DFT results

r2SCAN meta-GGA run on InZr3N2 (P63/mmc), (0001) face (remark: on the Zr side of (0001), next to Zr) finished: dissociation barrier of adsorbed NH3 (r2SCAN) = 0.23 eV, TS energy for NH3 bond scission calculated with the r2SCAN meta-GGA = -0.839 eV, r2SCAN dissociative adsorption energy of NH3 (adjacent fragments) = -3.32 eV